orthorhombic TlAuS in Pmma, no. 51, start: HSE06 by G0W0@HSE06 (with r2SCAN's spin-orbit coupling added) => smallest direct quasiparticle gap from G0W0 on top of HSE06, including SOC 0.96 eV, E<sub>g</sub>^dir − E<sub>g</sub> (HSE06+G0W0, with SOC) 0.21 eV